Calculated properties

r²SCAN+rVV10 run on C₇H₁₉IN₂ (space group P2₁, #4) finished: E_hull = 52 meV/atom, energy of cohesion = 4.01 eV atom⁻¹, calculated density = 1.62 g cm⁻³, energy of formation including the spin-orbit interaction = -0.234 eV atom⁻¹
DFT (r2SCAN) run on ordered Mg₀.₂₅Zn₀.₇₅Ag (space group P4/mmm, #123) finished: rigidity modulus = 27.0 GPa, elastic modulus (E) = 74.0 GPa, Poisson's ratio (μ) = 0.37, calculated density = 8.45 g cm⁻³, B = 95.9 GPa, universal elastic anisotropy index = 10
DFT (r2SCAN) run on CuPd₅Sc₄ (space group P4/mmm, #123) finished: CIELAB lightness = 71, CIE a* = 4, CIELAB yellow-blue coordinate b* = 9, CIE 1976 a,b chroma = 10
DFT (r2SCAN) run on Rh₉VTi₂ (space group P4/mmm, #123) finished: resistivity–mean free path product along the worst axis = 10.2 ×10⁻¹⁶ Ω m²
DFT (r2SCAN) run on RhBaAs₂ (space group Fmm2, #42) finished: intraband plasma frequency = 3.02 eV, rms Fermi velocity ⟨v_F²⟩^(1/2) = 4.04 ×10⁵ m/s, product of electrical resistivity ρ and carrier mean free path λ = 23.9 ×10⁻¹⁶ Ω m², smallest principal plasma frequency = 1.07 eV, maximum plasma energy ħω_p = 3.82 eV, ρ0λ along the best axis = 16.5 ×10⁻¹⁶ Ω m²
DFT (r2SCAN) run on LaPd8P2 (space group C2/m) finished: P 3p PDOS per atom integrated over occupied states = 3.4, centre of gravity of the occupied P 3p states with respect to the Fermi energy = -5.09 eV
r²SCAN+rVV10 run on C₁₄H₁₅N₅O₄ (space group P-1, #2) finished: me* along a = 6.5 m_0
r²SCAN+rVV10 shifted to the HSE06 gap run on Ba₆P₃Br₂Cl (space group P-3m1, #164) finished: ordinary-ray index of refraction at a wavelength of 589 nm = 2.69, refractive index along the c axis at 589 nm = 2.64
r²SCAN+U run on MgFeV(P2O7)2 (space group P1) finished: magnetic moment = 0.0 μB/atom
DFT (r2SCAN) run on SnAg₃ (space group I4/mmm, #139) finished: mean Ag Bader volume = 18.2 Å³, mean Sn Bader volume = 20.8 Å³
r²SCAN+rVV10 run on ordered MgTe₀.₅S₀.₅ (space group I-42d, #122) finished: B = 48.7 GPa
DFT (r2SCAN) run on Mo₅V₄Ta (space group P4/mmm, #123) finished: Ta 5d PDOS per atom integrated over occupied states = 3.9, centre of gravity of the occupied Ta 5d states with respect to the Fermi energy = -2.28 eV, V 3d PDOS per atom integrated over occupied states = 3.9, centre of gravity of the occupied V 3d states with respect to the Fermi energy = -1.56 eV, Mo 4d PDOS per atom integrated over occupied states = 5.4, centre of gravity of the occupied Mo 4d states with respect to the Fermi energy = -2.11 eV